DFT results

According to r2SCAN+U, Fe8Mn3MgO16 (Pm, No. 6) has a magnetic moment per atom of 0.5 Bohr magnetons per atom. At the DFT (PBE) level, B2 AlCo shows a magnetic moment per atom of 0.0 Bohr magnetons per atom. At the HSEsol level, AgBS2 (I-42d) shows a magnetic moment per atom of 0.0 Bohr magnetons per atom. According to r2SCAN meta-GGA, LaRuGe3 (I4mm) has a magnetic moment per atom of 0.0 Bohr magnetons per atom. According to r2SCAN meta-GGA, LaNiSn (P213) has a magnetic moment per atom of 0.0 Bohr magnetons per atom. At the r2SCAN+rVV10 level, NaNiSe2 (R-3m) shows a magnetic moment per atom of 0.2 Bohr magnetons per atom. According to r2SCAN meta-GGA, BaCuSeF (P4/nmm) has a magnetic moment per atom of 0.0 Bohr magnetons per atom. At the r2SCAN+rVV10 level, Ni2EuP4 (Fddd, No. 70) (remark: the magnetic order is undecided) shows a magnetic moment per atom of 0.0 Bohr magnetons per atom. According to r2SCAN+U, MoBeO4 (C222_1, No. 20) has a magnetic moment per atom of 0.0 Bohr magnetons per atom. According to r2SCAN+D4, NbHfI6 (P-62m, No. 189) has a magnetic moment per atom of 0.2 Bohr magnetons per atom. According to r2SCAN meta-GGA, Ni5Ba6O15 (R32, No. 155) (remark: the magnetic order is undecided) has a magnetic moment per atom of 0.0 Bohr magnetons per atom. According to r2SCAN+rVV10, Cr6Cu3Na4S12 (P1, No. 1) has a magnetic moment per atom of 0.8 Bohr magnetons per atom. According to r2SCAN+U, CoLi2SiO4 (P1, No. 1) has a magnetic moment per atom of 0.0 Bohr magnetons per atom. According to DFT (PBE), MgHfO3 (Pnma) has a magnetic moment per atom of 0.0 Bohr magnetons per atom. According to r2SCAN meta-GGA, AlBa2Si3 (P6/mmm, No. 191) has a magnetic moment per atom of 0.0 Bohr magnetons per atom. At the r2SCAN meta-GGA level, La2SbTe (R-3m) shows a magnetic moment per atom of 0.0 Bohr magnetons per atom. At the r2SCAN meta-GGA level, BaTi2SnO6 (P4mm) shows a magnetic moment per atom of 0.0 Bohr magnetons per atom. According to r2SCAN meta-GGA, Mn3FeO8H (Pm, No. 6) has a magnetic moment per atom of 0.2 Bohr magnetons per atom. According to r2SCAN meta-GGA, InNaCs2H6 (P-3m1, No. 164) has a magnetic moment per atom of 0.0 Bohr magnetons per atom. At the HSE06+D3 level, PbBaI2Cl2 (P-4m2, No. 115) shows a magnetic moment per atom of 0.0 Bohr magnetons per atom. According to vdW-DF-cx, MgCl2O8 (P-3, No. 147) has a magnetic moment per atom of 0.0 Bohr magnetons per atom. According to r2SCAN+U, FeNbV2O8 (Cmmm) has a magnetic moment per atom of 0.0 Bohr magnetons per atom. According to HSEsol, Sn2BiAgSe4 (Cm, No. 8) has a magnetic moment per atom of 0.0 Bohr magnetons per atom. According to r2SCAN meta-GGA, FeMnY2O6 (P2_1/c, No. 14) (remark: the magnetic order is undecided) has a magnetic moment per atom of 0.1 Bohr magnetons per atom.